Compound, Symmetry, Case, Functional, Remark, Energy relative to the FM-initialized state [meV per Cr atom]
spinel CdCr2S4, Fd-3m, spins alternating (001) planes, PBEsol+U, doubtful: it includes the strain energy of another functional's geometry, 54.74